Simulation summary

Calculations on Si_i in amorphous TaC (atom relaxed after insertion at the largest voids, unweighted mean over sites) with DFT (r2SCAN) (remark: a learned potential made the glass) yield a q_Bader(Si) at the lowest-barrier saddle point of 0.98 e, a Bader volume of Si at the saddle point of the lowest-barrier hop of 12.1 Å³, a local moment on the Si atom at the top of the lowest migration barrier of 0.0 μB and a distance from Si to its nearest atom at the easiest hop's saddle of 1.92 Å. Calculations on a Ga atom (bonded to 4 O at 1.80 to 1.89 Å) in low-density amorphous structure of InGaZnO₄ at 5.24 grams per cubic centimetre (non-defective cell, melt-quench realization 7) with DFT (r2SCAN) (remark: such values missed their lab check; a learned potential made the glass) yield a quadrupole interaction constant C_Q of the ⁷¹Ga nucleus of 23.8 MHz and an EFG tensor asymmetry of 0.59.